DFT results

1. ZrMg$_{2}$S$_{3}$O (#8): TM cell volume per atom 20 Å^3/atom